Calculated properties

[r²SCAN+rVV10] low-cristobalite SiO2(101) carrying 4.9 single (Q³) SiOH groups per 100 Å², reaction Al-O-H* + Zr(NMe2)4 → Al-O-Zr(NMe2)3* + HNMe2 (next cycle's ligand exchange; following O-H* + AlMe3 → O-AlMe2* + CH4 and then O-AlMe2* + H2O → O-AlMe(OH)* + CH4 and then O-AlMe(OH)* + H2O → O-Al(OH)2* + CH4; the grafted Al is bonded to one O and one OH of the surface), in-plane supercell area of 1.63 nm² (remark: other bonds change too; the starting surface has a lower form; charges from the smooth valence density): atoms-in-molecules (Bader) charge on the reacting oxygen in the activated complex = -1.46 e, atoms-in-molecules (Bader) charge on the reacting hydrogen in the activated complex = 0.62 e, atoms-in-molecules (Bader) charge on the reacting zirconium in the activated complex = 2.38 e, atoms-in-molecules (Bader) charge on the reacting nitrogen in the activated complex = -1.29 e
[LAK on r²SCAN geometries] amorphous In-Ga oxide (In:Ga = 3:1), O atom (bonded to 3 In and 1 Ga; 2.65 Å from the defect) at an O vacancy (charge +2; the missing O was bonded to 2 In and 2 Ga; nearest metals Ga at 2.0 Å, Ga at 2.1 Å, In at 2.6 Å, In at 2.7 Å and In at 3.6 Å) (remark: such values missed their lab check; a learned potential made the glass): oxygen-17 quadrupolar coupling C_Q = -2.39 MHz
[DFT-r2SCAN] wurtzite aluminum nitride, H_i–Hf_Al center, charge 0, atom: N with 3 Al at 1.86 to 1.92 Å and 1 Hf at 2.04 Å, 2.0 Å from the defect: ground-state Bader charge of N = -2.18 e, Δq_Bader(N) relative to the pristine bulk = 0.22 e
[DFT-HSE06] Sn_Ga with added H near the a-HfO2/a-InGaZnO4 interface, in the amorphous InGaZnO4, 1.2 Å away from interface 1 (remark: one site in one model; a metastable level; the glass itself may hold the carrier; includes a wider rearrangement of the stack; this method missed its lab check): (+1/0) charge transition level above the a-InGaZnO4 VBM = 2.22 eV